compound  symmetry  system  functional  minimum S-Pt distance [Å]  minimum S-Al distance [Å]  S offset from the closest perfect-lattice Pt position (a vacancy) [Å]
Al₂Pt  No. 225  interstitial S (Sᵢ) diffusion, between jumps S replaces a lattice Pt and forces it out, taken at the rate-limiting saddle for 3D migration, where S adjoins 1 Pt and 6 Al and host Pt lies off the regular sites  DFT (r2SCAN)  2.24  2.25  1.16